Calculated properties

formula  case  functional  remark  electronic energy change of the reaction, ΔE [eV]  thermodynamic driving force as ΔG of reaction at 200 °C, each gas at 1 bar [eV]  thermodynamic driving force as ΔG of reaction at 300 °C, each gas at 1 bar [eV]  thermodynamic driving force as ΔG of reaction at 400 °C, each gas at 1 bar [eV]
net reaction Pt(CH$_{3}$)$_{2}$(CO)$_{2}$(gas) + 2 H$_{2}$O(gas) → Pt(solid) + 4 CO(gas) + 5 H$_{2}$(gas)  -  rev-vdW-DF2  this method missed its lab check, putting depositions too far uphill  4.72  0.12  -0.61  -1.35
reaction 2 Ni(acac)2(g) + 13/2 [AlH(CH3)2]2(g) → Ni2Al3(s) + 4 Al(acac)(CH3)2(g) + 6 Al(CH3)3(g) + 13/2 H2(g)  acac: acetylacetonate  RPBE//rev-vdW-DF2  this method missed its lab check, putting depositions too far uphill  -7.66  -13.28  -14.35  -15.44
the reaction Ir(CH2CHCHCH2)Cp(g) + CH3OH(g) → Ir(s) + 9/2 C2H2(g) + CO(g) + 3 H2(g)  -  r²SCAN+rVV10//rev-vdW-DF2  this method missed its lab check, putting depositions too far uphill  11.24  5.56  4.59  3.60
the reaction RuCp2(g) + 25/3 O3(g) → Ru(s) + 10 CO2(g) + 5 H2O(g)  -  rev-vdW-DF2  this method missed its lab check, putting depositions too far uphill  -63.68  -67.07  -67.87  -68.65